Simulation summary

r2SCAN with HSE06 band edges gives Mn on Mg's site in La2MgTiO6 [P21/c] (remark: further charges may be stable) a number of unpaired electrons per defect of charge +5 of 0.00, a number of unpaired electrons per defect of charge +2 of 3, a number of unpaired electrons per defect of charge +1 of 4 and a number of unpaired electrons per defect of charge 0 of 5.